We ran DFT-HSE06 on substitutional nickel in cubic diamond (carbon) (charge +1, spin 1/2, about C2v symmetry, nucleus: C with 4 C at 1.53 to 1.55 Å, 3.84 Å from the atom with the most spin, mean of 4 alike) and found that its ¹³C hyperfine A-tensor eigenvalue closest to zero is 10.1 MHz, its principal ¹³C hyperfine coupling constant of intermediate magnitude is 10.3 MHz, its ¹³C hyperfine tensor eigenvalue with the largest absolute value is 17.0 MHz and its core-polarization contribution to the ¹³C isotropic hyperfine coupling constant is -2.11 MHz.
When an O atom (bonded to 2 In and 2 Ga; to 1 In, 1 Ga and 1 Zn without the defect; 2.94 Å from the defect) at an O vacancy with one H 3.4 Å away (charge -1; as H on metal; the missing O was bonded to 2 In, 1 Ga and 1 Zn; the metals nearest to the vacant site are In at 1.5 Å, In at 1.8 Å, In at 2.6 Å, In at 2.8 Å and Ga at 3.4 Å) in a-InGaZnO (In:Ga:Zn = 2:3:1) is calculated with LAK on r2SCAN geometries (remark: such values missed their lab check; a learned potential made the glass; metals trap two of the electrons, and in HSE06 such forms are almost never as stable as charge +1), the C_Q(¹⁷O) is 3.43 MHz.
We ran r2SCAN ΔSCF on a pair made of germanium incorporated on the silicon sublattice and hafnium incorporated on the silicon sublattice in beta-silicon nitride (charge -2, atom: Ge with 3 N at 1.93 to 2.06 Å, part of the defect) (remark: such values missed their lab check) and found that its Ge 2p XPS chemical shift vs. Ge on the Si site (q = 0) is -2.46 eV, its initial-state component of the Ge 2p XPS chemical shift, referenced to germanium substituting for silicon in the 0 charge state is -2.31 eV and its core-hole screening contribution to the Ge 2p binding-energy shift with respect to substitutional Ge_Si with charge 0 is -0.15 eV.
We ran ωB97M-V//ωB97X-D3(BJ) on the gas-phase ion-pair formation e⁻ + AlMe2(NMe2) → AlMe2⁻ + NMe2⁺ (rearranged) + e⁻ (remark: not checked against measurements) and found that its reaction threshold energy from thermochemistry at 0 K is 8.97 eV.
We ran DFT-r2SCAN on rhodium incorporated on the indium sublattice in indium gallium zinc oxide in R3m (ordered model, neutral) and found that its Rh off-site displacement Δr is 0.01 Å.
When the etch step (*O)SiF3 + NF3(g) → *ONF2 + SiF4(g) (NF3 breaking the last Si-O back bond; once the site has reacted with 1 HF) on amorphous SiO₂ with 4.1 × 10¹⁴ F atoms/cm² (at the Si that starts bonded to F at 1.56, F at 1.57, F at 1.57 and O at 1.61 Å, whose 1.61 Å bond breaks, 1.45 nm² cell) is calculated with r2SCAN+rVV10 (remark: one edge is a state of the slab's back; one patch of a glass that a learned potential made; one site of one small amorphous model; the surface is metastable, as it has a lower form), the lowest unoccupied eigenvalue of the reacted slab, referenced to the vacuum level, with no gas-phase products present is -2.49 eV.
When the reaction Mg(dmae)* + F* → Mg vacancy + MgF(dmae)(g) (dmae = 2-dimethylaminoethoxide) at a top Mg atom (originally bonded to 5 F) on (110) facet of MgF₂ (1.58 nm² cell) is calculated with r2SCAN+rVV10 (remark: not checked against measurements), the desorption energy (E_des) of the etch product is 6.57 eV.
We ran r2SCAN+rVV10 on a V_O–H complex near the a-HfO₂/1L-WS₂ interface (1.1 Å into the amorphous HfO2 from interface 1) (remark: one site in one model; the passivant doesn't stay bonded at the defect; this method missed its lab check) and found that its O-H bond length, charge state +3 is 1.013 Å, its O-H stretch harmonic vibrational frequency in the +3 charge state is 2761 1/cm, its harmonic O-D stretch wavenumber at charge state +3 is 2010 1/cm and its ν_anh(O-D), charge +3 is 1724 1/cm.